{"compound": "tin disulfide (SnS2)", "space_group": "Pa-3", "method": "GGA-PBEsol", "heat of formation [eV/atom]": -0.2, "experiment": "SnS2 (P-3m1): formation enthalpy = -154 kJ/mol (298 K)"}
{"compound": "Cd2ZnS2Te", "space_group": "P3m1", "method": "GGA-PBEsol", "heat of formation [eV/atom]": -0.5}
{"compound": "AgIn2AsSe2", "space_group": "I-4m2", "method": "PET-OMAD-S (machine-learned potential)", "heat of formation [eV/atom]": -0.3}
{"compound": "Ta4Nb5", "space_group": "I4/mmm", "method": "OFR2", "remark": "doubtful: it includes the strain energy of another functional's geometry", "heat of formation [eV/atom]": 0.0}
{"compound": "ZrBi", "space_group": "P4/nmm", "method": "HSE", "remark": "doubtful: it includes the strain energy of another functional's geometry", "heat of formation [eV/atom]": -0.5}
{"compound": "Cd3InGaO6", "space_group": "R3m", "method": "GGA-PBEsol", "heat of formation [eV/atom]": -1.3}
{"compound": "CaMg2V2O8", "space_group": "R3m", "method": "LDA", "remark": "doubtful: it includes the strain energy of another functional's geometry", "heat of formation [eV/atom]": -2.8}
{"compound": "Pt4Ti3PdSi2Ge2", "space_group": "I4mm", "method": "GGA-PBEsol", "heat of formation [eV/atom]": -0.7}
{"compound": "BaRhPdBi2", "space_group": "P2_1/m", "method": "r²SCAN", "remark": "doubtful: it includes the strain energy of another functional's geometry", "heat of formation [eV/atom]": -0.6}
{"compound": "TaNbSn", "space_group": "I4mm", "method": "LDA", "remark": "doubtful: it includes the strain energy of another functional's geometry", "heat of formation [eV/atom]": -0.1}
{"compound": "Ba2Rh2Zn", "space_group": "R-3m", "method": "MACE-MPA-0 (machine-learned potential)", "heat of formation [eV/atom]": -0.3}
{"compound": "La6Ga2BC", "space_group": "Cm", "method": "SevenNet-0 (machine-learned potential)", "heat of formation [eV/atom]": -0.2}
{"compound": "Pd6Ag5Bi", "space_group": "Cmmm", "method": "optB88-vdW", "remark": "doubtful: it includes the strain energy of another functional's geometry", "heat of formation [eV/atom]": 0.0}
{"compound": "Sr2ZnO2I2", "space_group": "I4/mmm", "system": "2D slab, 1-layer slab", "method": "r²SCAN+D3(BJ)", "heat of formation [eV/atom]": -2.3}
{"compound": "In4AlAsSb4", "space_group": "Imm2", "method": "r²SCAN", "heat of formation [eV/atom]": -0.3}
{"compound": "BeSeO", "space_group": "P213", "method": "MACE-MPA-0 (machine-learned potential)", "heat of formation [eV/atom]": -0.7}
{"compound": "MgMnCu2S4", "space_group": "I-42m", "method": "GGA-PBEsol", "heat of formation [eV/atom]": -0.6}
{"compound": "NbRuRhAl", "space_group": "P4mm", "method": "PET-OMat-S (machine-learned potential)", "heat of formation [eV/atom]": -0.6}
{"compound": "Ag5SnSe6", "space_group": "C2/m", "method": "r²SCAN+SOC", "remark": "doubtful: it includes the strain energy of another functional's geometry", "heat of formation [eV/atom]": -0.2}
{"compound": "LuMn2C2", "space_group": "Fddd", "method": "HSE", "heat of formation [eV/atom]": 0.4}
{"compound": "Mo8IrRuPt4Ni2", "space_group": "Imm2", "method": "PET-OMat-S (machine-learned potential)", "heat of formation [eV/atom]": -0.1}
{"compound": "CaNi4Ge6", "space_group": "I-42m", "method": "GGA-PBEsol", "heat of formation [eV/atom]": -0.4}
{"compound": "tungsten digermanide (WGe2)", "space_group": "P6_222", "method": "SCAN", "heat of formation [eV/atom]": 0.2}
{"compound": "Li8Be4SnGe3", "space_group": "P-43m", "method": "GGA-PBEsol", "heat of formation [eV/atom]": -0.2}
{"compound": "Ag2HgGeTe4", "space_group": "I-42m", "method": "PET-OMAD-S+D3(BJ) (machine-learned potential)", "heat of formation [eV/atom]": 0.1}
{"compound": "Y4ZnAl", "space_group": "P4/mmm", "method": "mBEEF", "remark": "doubtful: it includes the strain energy of another functional's geometry", "heat of formation [eV/atom]": -0.3}
{"compound": "Ca2Rh2Fe2As3P", "space_group": "C2", "method": "LDA", "remark": "doubtful: it includes the strain energy of another functional's geometry", "heat of formation [eV/atom]": -0.7}
{"compound": "PtPd4Cu4", "space_group": "I4/mmm", "method": "r²SCAN", "heat of formation [eV/atom]": -0.1}
{"compound": "NbWTe4", "space_group": "Cm", "method": "rev-vdW-DF2", "heat of formation [eV/atom]": -0.2}
{"compound": "Na6MgSn2", "space_group": "C2/m", "method": "MACE-MPA-0 (machine-learned potential)", "heat of formation [eV/atom]": -0.1}
{"compound": "Ti2Nb2NiCu3", "space_group": "Pmm2", "method": "SevenNet-0 (machine-learned potential)", "heat of formation [eV/atom]": -0.1}
{"compound": "ScInN2", "space_group": "P3m1", "method": "GGA-PBEsol", "heat of formation [eV/atom]": -0.9}